DFT results

| Crystal | Space group | System | Theory | True tensile stress at 15% strain [GPa] | True tensile stress at 17.5% strain [GPa] | True tensile stress at 18.6% strain [GPa] | True tensile stress at 20% strain [GPa] | True tensile stress at 22.5% strain [GPa] |
|---|---|---|---|---|---|---|---|---|
| elemental silicon (Si) | No. 227 | ordered alloy formed by replacing 1 out of every 16 Si atoms with Al, neutral Si15Al cell of symmetry F-43m, in tension along [111], other stresses relaxed | RPBE | 16.6 | 17.4 | 17.5 | 17.4 | 16.2 |